Calculated properties

| crystal | space group | system | functional | result | expt. |
|---|---|---|---|---|---|
| bcc Ba | - | ε_biax = -3% in the (001) plane | HSE06 | calculated energy gap 0.00 eV | unstrained Ba (bcc, Im-3m): band gap = 0 eV (a metal, no gap) |
| TiIrHgAl | F-43m | - | vdW-DF-cx | mean atomic volume 15.9 Å³/atom | - |